SnGaScMgN₄ [#6], +3.6% biaxial strain in the (100) plane, other dimensions held by DFT (r2SCAN) -> ⟨ε∞⟩ 6.031
AlN, -1.6% biaxial strain in the (10-10) plane by DFT (LDA) -> ⟨ε∞⟩ 4.495 [experiment: unstrained AlN (P63mc): electronic permittivity 4.6]